Calculated properties

| formula | system | theory | remark | ⁶⁷Zn C_Q [MHz] |
|---|---|---|---|---|
| melt-quenched amorphous InGaZnO$_{4}$ (quench rate 270 K/ps) | Zn atom (bonded to 5 O; 3.89 Å from the defect) at an O vacancy holding two H (charge 0; as two H on metals; the missing O was bonded to 3 Zn; nearest metals Zn at 1.6 Å, Zn at 2.1 Å, Zn at 2.3 Å, Zn at 3.1 Å and In at 3.7 Å) | LAK on r²SCAN geometries | such values missed their lab check; a learned potential made the glass | -9.7 |